Computed values

[r2SCAN+U] VCrMgO₄ (space group No. 74): nearest neighbours (Mg–O) = 1.97 Å, nearest neighbours (Cr–O) = 2.00 Å, nearest neighbours (V–O) = 2.01 Å
[DFT (r2SCAN)] PdZnMgO₄ (space group No. 74): nearest neighbours (Zn–O) = 1.91 Å, nearest neighbours (Pd–O) = 2.01 Å, nearest neighbours (Mg–O) = 2.03 Å
[r2SCAN+rVV10] chalcopyrite lithium indium ditelluride: nearest neighbours (Li–Te) = 2.74 Å, nearest neighbours (In–Te) = 2.80 Å
[r2SCAN+rVV10] SnPtSe₄ (space group No. 12): nearest neighbours (Pt–Se) = 2.52 Å, nearest neighbours (Sn–Se) = 2.69 Å